Calculated properties

Calculations on MgTe in F-43m (at 3 GPa) with DFT (PBE) yield an enthalpy relative to the wurtzite structure of 0.780 meV/atom.